Simulation summary

Compound  Method  Work of separation [J/m²]  Shortest distance across [Å]  Interface dipole [eV]
cubic LaAlO3(110)/WS2(0001) interface  r²SCAN+rVV10  0.401  2.85  0.0186